{"compound": "GeScSbSe2Te2", "space_group": "F222", "method": "PET-OMat-S (machine-learned potential)", "mixing energy relative to GeSc2Se2Te2 and GeSb2Se2Te2 in the I-4m2 structure [meV atom⁻¹]": -1.105}
{"compound": "Ge2Sc3SbSe4Te4", "space_group": "C222, no. 21", "method": "DFT-PBE", "remark": "doubtful: the cell and its end members may not have kept one structure", "mixing energy relative to GeSc2Se2Te2 and GeSb2Se2Te2 in the I-4m2 structure [meV atom⁻¹]": 11.19}
{"compound": "Ge2ScSb3Se4Te4", "space_group": "C222, no. 21", "method": "DFT-PBE", "remark": "doubtful: the cell and its end members may not have kept one structure", "mixing energy relative to GeSc2Se2Te2 and GeSb2Se2Te2 in the I-4m2 structure [meV atom⁻¹]": 16.90}